CrZn4Ir4 (space group Cm) by MGGAC => net magnetization 0.23 μ_B/atom